- WMoS4, sheet, +0.75% uniaxial strain in its plane, at right angles to a shortest lattice vector: PET-MAD-S 1.6 (machine-learned potential) energy relative to the unstrained structure 0.673 meV per atom, uniaxial membrane stress (negative in compression) 0.968 N/m
- LiBaBi (#189), under uniaxial strain of +2% in the [0001] direction, other dimensions fixed: PBE energy relative to the unstrained structure 2.060 meV per atom, uniaxial stress (tension positive) 1.050 GPa